First-principles data

According to r²SCAN, tetragonal La4PdTl12 in I4/mmm has a volume of 28.6 Å³/atom.
At the r²SCAN level, tetragonal HgInGaTe4 in I-4 shows a computed direct band gap of 0.86 eV.
At the HSE level, cubic LiAgS in F-43m shows a computed bandgap energy of 1.55 eV.
At the HSE06 with spin-orbit coupling where it matters level, cubic barium calcium tungstate (carriers: both) shows a conduction-band effective mass of 0.84 m₀.